First-principles data

PtPdTe3Se, neutral point defect V_Te (site 1 of 3) in a sheet, 24-atom supercell | vdW-DF-C09 (remark: doubtful) | E_vac − EF 5.52 eV
Cr3Pd2, (110)-oriented film, t ≈ 8 Å, outermost Cr atoms replaced with Fe | DFT (r2SCAN) (remark: doubtful) | E_vac − EF 4.54 eV